DFT results

ordered RbI3Br0.5Cl0.5 (space group P1, No. 1) by r²SCAN+rVV10 -> D_calc 4.20 g cm⁻³, cohesive energy per atom 2.13 eV/atom
AlNbV2O9 (space group C2/m, No. 12) by r²SCAN -> energy relative to competing phases 78 meV/atom
HfN (space group P63/mmc, No. 194), substrate: GaN(0001) by r²SCAN -> strain ε at the optimal simple lattice match with GaN(0001) 0.4 %, in-plane strain for the best match to the GaN(0001) substrate without symmetry breaking 0.4 %, epitaxial strain on GaN(0001) (best simple symmetry-preserving lattice match) 0.4 %, MCIA on GaN(0001) (mismatch ≤ 2%) 9.00 Å²
Cs2NiI6 (space group I4/mmm) by HSE06 -> calculated smallest direct band-gap energy Eg,dir 1.24 eV
ZrIrSn (space group P-62m, No. 189) by r²SCAN -> D_calc 11.55 g cm⁻³, energy relative to competing phases 18 meV/atom, cohesive energy per atom 6.17 eV/atom, electronic DOS g(EF) 0.15 per eV per atom
LaPdTl (space group P-62m, No. 189) by r²SCAN -> magnetic moment 0.0 μB per atom
Cs2Pb2Si4O11 (space group C2) by r²SCAN with spin-orbit coupling -> VBM spin splitting (r2SCAN) 6 meV, Rashba parameter at the VBM (r2SCAN) 0.07 eV Å, fraction of the valence-band-edge spin texture along a single axis (r2SCAN) 69 %, r2SCAN overall share of valence-band-edge spins along a single axis 69 %, conduction-band-edge spin splitting calculated with r²SCAN 0.000 meV
NiGe (space group P4/nmm, No. 129) by r²SCAN -> E_form -0.1 eV/atom
TiTa2S6 (space group P-31m) by r²SCAN+rVV10 -> solar absorptance αs (flat surface) 60 %, negative of the ratio of the real to the imaginary part of the permittivity at 633 nm 0.00, reflectance at 633 nm 40 %
MgNiF6 (space group R-3, No. 148) by HSE06 -> calculated smallest direct band-gap energy Eg,dir 4.17 eV
Y2ZnSe4 (space group Fd-3m) by HSE06 -> calculated E_gap 1.1 eV
LuUC2 (space group R-3m, No. 166) by r²SCAN -> D_calc 11.81 g cm⁻³, energy relative to competing phases -15 meV/atom, cohesive energy per atom 6.74 eV/atom, electronic DOS g(EF) 0.32 per eV per atom
Na2Si3O7 (space group P21/c, No. 14) by HSE06 -> calculated E_gap 6.2 eV
Li2HgAl (space group P4/mmm, No. 123) by r²SCAN -> E_form -0.2 eV/atom
irarsite (IrAsS) (space group P213) by r²SCAN -> D_calc 10.13 g cm⁻³, energy relative to competing phases 6 meV/atom, cohesive energy per atom 5.01 eV/atom; vs experiment: IrAsS (pyrite-type derivative): density 10.23 g/cm³ (298 K, X-ray density)
BaInGeH (space group P3m1, No. 156) by r²SCAN+rVV10 -> D_calc 5.76 g cm⁻³, energy relative to competing phases -34 meV/atom, cohesive energy per atom 3.41 eV/atom
KC4N3 (space group P-1, No. 2) by HSE06 -> calculated smallest direct band-gap energy Eg,dir 5.11 eV
AgSn5Sb3P (space group R3m, No. 160) by r²SCAN, from the optical spectrum -> conduction-electron plasma energy 4.50 eV
SrHgTl2 (space group P4/mmm), wavelength: 532, thickness: 10 by PBEsol -> chroma C* 9, solar absorptance αs (flat surface) 17 %, luminous transmittance in daylight (10 nm film) 41 %, spectral bandwidth of optical hyperbolicity 0.00 eV, ΔR between polarizations at 532 nm 1 points
CuGeBO4 (space group I-4) by r²SCAN -> me* 0.44 mₑ
Mn3GeTe4 (space group R-3m, No. 166) by r²SCAN+rVV10 -> conduction-band density of states effective mass 2.65 mₑ, minimum directional electron effective mass 0.71 mₑ, electron effective mass in the heaviest direction 4.89 mₑ, splitting between the lowest and next conduction bands at the conduction band minimum 0.08 eV, m*_DOS,h 1.14 mₑ, lowest hole effective mass in any crystal direction 0.36 mₑ
In3AsSe3 (space group Cm) by r²SCAN+rVV10 -> D_calc 5.47 g cm⁻³, cohesive energy per atom 3.31 eV/atom
K2Na(BF4)3 (space group P212121, No. 19) by r²SCAN+rVV10 -> calculated smallest direct band-gap energy Eg,dir 8.64 eV
KI2O5F (space group Cm) by r²SCAN, of the electrons alone, at long wavelengths -> double refraction 0.235, refr. index 1.796